a CaO<sub>2</sub>(0 0 1) slab (#71) (11.4 Å film) was studied in PBEsol, where its electron affinity χ equals 2.11 eV.
Within HSE06, BiTi<sub>4</sub>N<sub>2</sub>S (#187) is found to have a DOS within ~0.2 eV of E<sub>F</sub> of 0.374 states/eV per atom.
Within HSE06, a neutral N interstitial in Pd3NiCu2 (P4/mmm) (24-atom cell) is found to have a total spin moment per cell of 2.736 Bohr magnetons and a maximum site-projected spin moment of 1.311 Bohr magnetons.
Within LDA, an InCu<sub>5</sub>(10-10) slab (#189) (15.9 Å film) is found to have a work function Φ of 4.59 eV.
A neutral Al antisite on the Sb site (site 2 of 2) in Al<sub>7</sub>As<sub>4</sub>Sb<sub>3</sub> (#44) (28-atom cell) was studied in r²SCAN, where its average displacement of first-nearest-neighbor atoms away from the defect site equals -0.049 Å and its max. displacement of host atoms equals 0.074 Å.
Within PET-OMat-S (machine-learned potential), Na2MgSnSe4 (I-4) (remark: doubtful: it relaxed to a cell whose proportions differ from the given one's by over 8%) is found to have a ΔH<sub>f</sub> of -0.91 eV per atom.
a NiPd<sub>2</sub>F<sub>8</sub>(1 0 0) slab (#12) (4.5 Å film) was studied in SOGGA (remark: not the ground state), where its DOS within ~0.2 eV of E<sub>F</sub> equals 0.909 states/eV per atom, its spin polarization P close to the Fermi level equals -37.29 % and its maximum site-projected spin moment equals 0.914 Bohr magnetons.
Within MACE-MPA-0 (machine-learned potential), Rh<sub>4</sub>YMgSb<sub>2</sub> (#166) is found to have an elastic constant C<sub>44</sub> of 25.67 GPa, a Poisson's ratio (Voigt–Reuss–Hill average) of 0.364, a v<sub>L</sub> (polycrystal) of 4.353 km/s, a speed of sound (shear waves, polycrystal) of 2.013 km/s and a θ<sub>D</sub> from elastic constants of 259.3 K.
a NiPdSb(1 1 0) slab (#216) (4.1 Å film) was studied in WC, where its DOS within ~0.2 eV of E<sub>F</sub> equals 0.838 states/eV per atom.
Within LDA, Ni-site Ag in Al<sub>4</sub>CuNi<sub>2</sub>Co (#166) (1 in 8) (remark: doubtful: it includes the strain energy of another functional's geometry) is found to have a substitutional energy of 1.76 eV.
Within vdW-DF-cx, MgCd2Zn3O6 (Pm) is found to have a calculated maximum bandgap in the neighbourhood of the Fermi energy of 0.372 eV and a calculated HOMO-LUMO gap of 0.372 eV.
Pt-site Cr in B20 AlPt (#198) (1 in 32) was studied in PBEsol (remark: doubtful), where its substitutional energy equals 2.43 eV.